First-principles data

* B4 MgO, (10-10) slab, 11.4 Å slab: HSE06@PBE calculated smallest valence-to-conduction band gap at the same k-point 4.637 eV; vs experiment: bulk MgO (magnesia, Fm-3m): band gap = 7.8 eV
* monoclinic Mo2CoS4 (space group No. 12), (001) slab, 16.1 Å slab: GGA-PBE work function Φ 5.0 eV